Computed values

According to B2GP-PLYP-D3(BJ)//ωB97X-D3(BJ), the gas-phase dissociative electron attachment e⁻ + Hf(allyl)(NMe2)3 → Hf(NMe2)3 + allyl⁻ (remark: not checked against measurements) has a thermochemical threshold energy at 0 K of 2.59 eV.
At the r2SCAN-D4//ωB97X-D3(BJ) level, the gas-phase dissociative ionization e⁻ + BCpMe2 → BMe2⁺ + Cp + 2 e⁻ (remark: not checked against measurements) shows a thermochemical threshold energy at 0 K of 9.48 eV.